Computed values

formula  space group  system  theory  result
Ba4Li3CsAs3  P-6m2  (0001) surface  r2SCAN+rVV10  surface energy 0.04 J/m2
Sr5Rh6Ga6  Im-3m  (111) surface  DFT (r2SCAN)  surface energy 0.87 J/m2
Au5PtPd14Nb7  Cm  (001) surface  DFT (r2SCAN)  surface energy 0.78 J/m2
Ag7CuMnGa7O8S8  P1  -  DFT (r2SCAN)  largest atomic moment 3.50 μB; magnetisation 0.00 T; lead of parallel spins over the best other order -1 meV per magnetic atom